Computed values

r2SCAN-D4/SMD//B3LYP-D4 gives the aqueous-phase hydrolysis of the Ge-Te linkage by water in the GeH2(OH)-TeGeH3 cluster representing GeTe (direct mechanism in pure water, no adduct, 3 extra explicit H2O) (remark: this method missed its lab check) a ΔG_RC relative to isolated reactants (T = 25 °C) of 10.5 kJ/mol, a relative free energy of the TS (Ge-O formation, Ge-Te cleavage and H transfer, separated reactants = 0, 25 °C) of 55.9 kJ/mol and a Gibbs energy ΔG of the post-reactive complex relative to the reactants at infinite separation (25 °C) of 43.8 kJ/mol.

r2SCAN+rVV10 predicts that wurtzite AlN alloyed with Ca and Si at 8.33% and 8.33% of the cation sites, respectively ((0001) film, +1% biaxial strain, one Al40Ca4Si4N48 SQS) (remark: this method missed its lab check) has an optical dielectric constant normal to the c-axis of 4.38 and an extraordinary component of the high-frequency dielectric tensor, E ∥ c of 4.53.

r2SCAN on HSE06 geometries predicts that the Fe_i defect in monoclinic hafnium(IV) oxide [P2_1/c] (charge -1, spin 1/2, about C1 symmetry, nucleus: O with 3 Hf at 2.05 to 2.15 Å, 2.77 Å from the atom with the most spin) has a C_Q(¹⁷O) of 0.93 MHz and a local spin population from Voronoi analysis of 0.024 electrons.

r2SCAN+rVV10//rev-vdW-DF2 gives the reaction CCH2CH2CH(O)CHC* → CCHCH2CH(O)CHC* + H* on W(110) (remark: not checked against measurements) a reaction energy with each species adsorbed separately of -0.29 eV.

HISS predicts that the F dopant at the O site of amorphous Ga-Zn-O with cation ratio Ga:Zn = 5:1 (O site, d(Ga–O) = 1.81, 1.87, 1.96 Å in the defect-free cell) (remark: a learned potential made the glass; not checked against measurements; one site in one model) has a reaction energy for filling the oxygen vacancy with ½F2 (charge state 0 → +1, Fermi level at the CBM, negative if favorable) of -3.53 eV and a reaction energy for filling the oxygen vacancy with ½F2 (charge state +2 → +1, Fermi level at the CBM, negative if favorable) of -6.03 eV.

ωB97M-V//ωB97X-D3(BJ) gives the vapor-phase elimination of atomic F from TiOF to give TiO (remark: not checked against measurements) a 0 K bond dissociation energy of 5.94 eV.

ωB97M-V without VV10//ωB97X-D3(BJ) predicts that gaseous GeBrI3 (name: bromotriiodogermane) (remark: not checked against measurements) has an α_iso (static, electronic) of 23.7 Å^3.

PBEsol gives the band of the scissor of NH2 bonded to Si (one mode per cell) at the reacting site after the step NH3(g) → NH2* + H* (at the two atoms of one dimer (bare Si and bare Si)) on pristine Si(001)(2×1) (2.4 nm² surface cell) (remark: not checked against measurements; the product may have lower forms; rough, from few k-points) a per-cell infrared absorption intensity summed over x and y in the surface plane of 18 km/mol.

PBEsol gives diffusion of the interstitial C along the (112)[1-10] symmetric tilt grain boundary in C11b WSi2 (remark: not checked against measurements) an E_segr vs the same defect in bulk WSi2 (<0 = bound) of -2.30 eV.

transition-state theory on ωB97M-V//r2SCAN+rVV10 predicts that the reaction O-[C3H9Si]* + MoO2Cl2 → O-MoO2Cl* + [C3H9Si]Cl at a full inhibitor layer of chlorotrimethylsilane (bound by SiMe3Cl + H* → SiC3H9* + HCl; 2.7 per nm²), less one molecule per cell, on a-Al2O3 with a surface OH coverage of 7.2 per nm² (1.11 nm² surface unit cell, gas-phase pressure of 10 Pa) (remark: not checked against measurements; one patch of a glass that a learned potential made; the slab has a lower form; with estimated vibrations) has a lg(k/s⁻¹) for the reaction starting from the adsorbed state, 400 °C of 1.0.

PBEsol + Boltzmann transport with a constant relaxation time gives tetragonal Pd5CdAs [P4/mmm] (r2SCAN-relaxed structure) (remark: the same calculation in r2SCAN missed its lab check on Hall coefficients for a constant mean free path; a component's sign depends on the scattering that is assumed) an ordinary Hall effect (OHE) coefficient in a weak a-axis magnetic field at 295 K (negative for electrons) of 1.37 ×10⁻¹⁰ m³/C, a low-field ordinary Hall coefficient R_H at 295 K for B ∥ c of -1.72 ×10⁻¹⁰ m³/C and a directional mean of the ordinary Hall coefficient for ω_cτ ≪ 1 at 295 K (R_H < 0 for electrons) of 0.337 ×10⁻¹⁰ m³/C.

rev-vdW-DF2//r2SCAN+rVV10 predicts that bis(tert-butylimido)bis(dimethylamido)molybdenum adsorbed on a full inhibitor layer of aniline (bound by aniline → C6H6N* + ½ H2; 2.6 per nm²), less one molecule per cell, on pristine Mo(110) (surface cell area 1.54 nm²) (remark: not checked against measurements) has an adsorption energy of the intact molecule, negative when bound of -0.91 eV.

BEEF-vdW on rescaled rev-vdW-DF2 geometries predicts that W in place of one Ti atom in the top plane of the Si/Ti-terminated C54-TiSi2(131) surface (a < b < c setting) (remark: the same calculation in rev-vdW-DF2 missed its lab check on pure metals) has an energy to replace one titanium atom with tungsten using the elemental solids as reservoirs of 1.22 eV and a solute segregation energy (zero at the corresponding site 4.6 Å deep, negative where this site is more stable) of 0.68 eV.

PBEsol + Boltzmann transport with a constant relaxation time predicts that LaNi [Cmcm] (r2SCAN structure, axes a < c < b) (remark: the same calculation in r2SCAN missed its lab check on Hall coefficients for a constant mean free path; so anisotropic that a polycrystal's value can lie far from the mean) has an ordinary Hall effect (OHE) coefficient in a weak a-axis magnetic field at 295 K (negative for electrons) of -2.15 ×10⁻¹⁰ m³/C, a low-field ordinary Hall constant at 295 K for a field applied along the b direction (positive if hole-like) of 0.032 ×10⁻¹⁰ m³/C, a low-field ordinary Hall coefficient R_H at 295 K for B ∥ c of -1.00 ×10⁻¹⁰ m³/C and a directional mean of the ordinary Hall coefficient for ω_cτ ≪ 1 at 295 K (R_H < 0 for electrons) of -1.04 ×10⁻¹⁰ m³/C.

r2SCAN predicts that tetragonal (P42/nmc) ZrO2 with Ti on 9.38% of the cation sites (stress-free, one quasi-random Zr29Ti3O64 cell) (remark: not checked against measurements) has a calculated E_gap (counting any defect levels) of 3.85 eV.

r2SCAN+rVV10 gives the reaction Si-O + HCl → Si-Cl + H-O of one molecule with one Si-O bond in organosilicate glass (SiCOH) with CH3/Si = 1/3 (Si30C10O55H30 model) (at the transition state for one 1.65 Å bond selected for low TS energy, attacked Si coordinated to 3 O and 1 C, leaving O to 2 Si at 122° to that bond) (remark: the glass is a bond-switching model) a d(Si–O) between the attacked and leaving atoms of 1.94 Å, a Si(attacked)–Cl(molecule) distance of 2.32 Å, an internuclear distance r from the transferred H to the Cl of the attacking molecule of 2.09 Å and a distance between the leaving O and the transferred H of 0.98 Å.

transition-state theory on HSE06-D3(BJ)//r2SCAN+rVV10 gives the reaction NH2* + H* → NH3(g) (recombinative desorption) at two neighbouring top atoms (In-NH2 and Ga-H) on otherwise hydrogen-covered GaN(0001) surface (fractional H surface coverage 0.75, slab supercell with 1.05 nm² surface area per side) (remark: r2SCAN+rVV10 missed its lab check on barriers; the products lie above the transition state; the surface rearranged as it relaxed) a lg(k/s⁻¹) at 700 °C of 3.4, a lg(k/s⁻¹) at 900 °C of 5.2 and a lg(k/s⁻¹) at 1100 °C of 6.5.

LDA predicts that antipolar orthorhombic (Pbca) ZrO2 with Si on 6.25% of the cation sites (clamped to the polar phase's (111) plane at -2% biaxial strain, in its own lowest orientation, one quasi-random Zr30Si2O64 cell) (remark: not checked against measurements) has a minimum pseudocubic lattice parameter of 4.955 Å, an intermediate-length cell edge in the pseudocubic setting of 5.014 Å and a largest of the three pseudocubic cell lengths of 5.148 Å.

transition-state theory with Eckart tunneling on ωB97M-V//ωB97X-D3(BJ) gives the gas-phase reaction HfCpCl3 + Si(OH)(CH3)(OSiH3)2 → Hf(OSi(CH3)(OSiH3)2)Cl3 + CpH (second reactant: a molecular model of a silanol beside a methyl; surface modeled: a low-k organosilicate) (remark: not checked against measurements; another of the model's groups binds in the highest saddle, which may lie too low) a log10 of the bimolecular rate constant in cm³/(molecule·s) at 100 °C (high-pressure limit) of -25.5, a log10 of the bimolecular rate constant in cm³/(molecule·s) at 200 °C (high-pressure limit) of -24.1, a log10 of the bimolecular rate constant in cm³/(molecule·s) at 300 °C (high-pressure limit) of -23.0 and a log10 of the bimolecular rate constant in cm³/(molecule·s) at 400 °C (high-pressure limit) of -22.3.

LAK on r2SCAN geometries predicts that an In atom (bonded to 5 O; 2.33 Å from the defect) at an O vacancy (charge +2; the missing O was bonded to 3 In and 1 Zn; nearest metals Zn at 1.9 Å, In at 2.3 Å, In at 2.4 Å, In at 2.6 Å and In at 3.4 Å) in a-InGaZnO (In:Ga:Zn = 3:1:2) (remark: such values missed their lab check, which had only other elements; a learned potential made the glass; includes a lasting rearrangement of the glass) has a ¹¹⁵In NQCC (C_Q) of -121 MHz.

r2SCAN+rVV10 predicts that a Hf atom (in C6H18HfN3; bonded to 3 N, and to 4 O of the surface) of the adsorbed product of the step O-H* + Hf(NMe2)4 → O-Hf(NMe2)3* + HNMe2 on hydroxyl-covered β-Ga2O3(010) slab with 5.8 terminal and 5.8 bridging OH per nm² of surface (adsorption density 0.73 nm⁻²) (remark: the product may have lower forms) has a distance from Hf to its nearest bonded N neighbour of 2.05 Å, a max. Hf-N bond distance of 2.36 Å, a shortest Hf–O_surf bond distance of 2.14 Å, a length of the longest bond from hafnium to surface oxygen of 2.62 Å and a height above the topmost non-hydrogen atom of the adsorbate-free surface of 0.2 Å.

r2SCAN+rVV10 gives the reaction Ta(NMe2)5 → C10H29N5Ta* + H* (by C-H scission; Ta(NMe2)5 = pentakis(dimethylamido)tantalum) at a full inhibitor layer of acetic acid (bound by AcOH → C2H3O2* + ½ H2; 7.6 per nm²), less one molecule per cell, on bare Ru(0001) (1.57 nm² cell) a C–H distance between the reacting atoms in the transition state of 1.73 Å, a H–Ru distance between the reacting atoms in the transition state of 1.91 Å and a C–Ru distance between the reacting atoms in the transition state of 3.31 Å.

r2SCAN gives polar orthorhombic (Pca21) HfO2 with uncompensated vacancies on 1.56% of the O sites ((111) film at +2% biaxial strain, Hf32O63 cell, single domain, axis 1 the long one and 3 along the polarization as counted from fluorite) (remark: not checked against measurements) a substrate-clamped piezoelectric constant d33,f in the out-of-plane direction of -1.02 pm/V.

rev-vdW-DF2 gives the reaction NH3* → NH2* + H* on Pt(111) (remark: this method missed its lab check) a reaction barrier measured from the adsorbed reactant of 1.38 eV and a transition-state level on the energy profile, with the gas-phase reactant as zero of 0.19 eV.

rev-vdW-DF2 gives the reaction SiHN(CH3)2* → N(CH3)2* + SiH* on Ni-terminated δ-Ni2Si(100) (axes b < a < c) a N-Si separation at the saddle point for the dissociating bond of 2.86 Å, a magnitude of the imaginary vibrational wavenumber at the saddle point, slab kept rigid of 184 cm⁻¹, a q_ads(TS), net Bader charge of -0.33 e and a zero-point energy contribution to the forward activation barrier of -0.05 eV.

ωB97M-V//ωB97X-D3(BJ) predicts that the gas-phase reaction Hf(CH3O)3Cp + Si(NH2)4 → Hf(CH3O)3(NH2) + Si(NH2)3(cyclo[CHCHCHCHCH]) (second reactant: a molecular model of an amino group; surface modeled: silicon nitride) (remark: not checked against measurements; another of the model's groups binds in the highest saddle, which may lie too low) has a TS enthalpy at 298 K relative to separated reactants (singlet pathway, step 1 of 2) of 84.0 kJ/mol.

rev-vdW-DF2 on r2SCAN+rVV10 geometries predicts that the reaction B-O + NH3 → B-NH2 + H-O of one molecule with one B-O bond in BPSG dielectric containing three boron and two phosphorus atoms per 14 silicon atoms (represented by Si28B6P4O75) (at a representative 1.35 Å B–O bond, attacked B coordinated by 3 O, leaving O by 1 B and 1 Si, B–O–Si angle 149°) (remark: barely checked against measurements; the glass is a bond-switching model; other bonds change too; probably about 0.2 eV too low, to judge by coupled cluster on molecules; includes the molecule's move from another atom, where it may react more easily) has an E_TS − E(lowest state of the molecule beside the bond) of 1.75 eV.

rev-vdW-DF2//r2SCAN+rVV10 predicts that the reaction O-H* + SiH3(NMe2) → O-SiH3* + HNMe2 (first ligand exchange) on α-cristobalite SiO2(101) surface with 4.9 single silanol groups/nm² (cell area 1.63 nm²) (remark: r2SCAN+rVV10 missed its lab check on barriers) has a barrier height ΔE‡ referenced to the adsorbed reactant state of 0.27 eV, a transition-state energy relative to the separated reactants of -0.45 eV, a back-reaction barrier from the surface-bound products of 0.77 eV and an overall barrier for reaction and desorption, taken as the largest uphill energy difference from any earlier to any later state of 0.70 eV.

r2SCAN-D4//ωB97X-D3(BJ) predicts that the gas-phase ion-pair formation e⁻ + MoSCl → MoCl⁺ + S⁻ + e⁻ (remark: not checked against measurements) has a 0 K thermochemical threshold energy of 10.70 eV.

r2SCAN+rVV10 predicts that the reaction Ti-O + H2O → Ti-OH + H-O of one molecule with one Ti-O bond in SrTiO3 glass (single site picked for low TS energy, d(Ti–O) = 1.76 Å, attacked Ti coordination 5 O, leaving O coordination 1 Ti + 2 Sr, angles to the bond at that O = 96°, 141°) (remark: a learned potential made the glass; other bonds change too; the attacked bond doesn't fully break) has a ZPE correction to the barrier measured from the separated reactants (free gas and empty glass) of 0.00 eV and a zero-point contribution to the energy of reaction (referenced to the isolated molecule and pristine glass) of 0.11 eV.

r2SCAN predicts that La-doped wurtzite AlN with La on 8.33% of cation sites ((0001) film, +2% biaxial strain, one Al44La4N48 SQS) (remark: not checked against measurements) has a longitudinal wave velocity along the c axis at constant electric displacement of 9.46 km s⁻¹.

RPBE//rev-vdW-DF2 gives the reaction SiCH3* + H* → CH4* + Si* on Si-terminated tetragonal MoSi2(112) (remark: not checked against measurements; the surface itself rearranges) a reaction energy with each species adsorbed separately of 0.22 eV.